First-principles data

[ωB97M-V//ωB97X-D3(BJ)] the gas-phase dissociation Rh(allyl)(CO)⁺ → Rh(allyl)⁺ + CO (remark: not checked against measurements): ΔE_diss(0 K) = 1.38 eV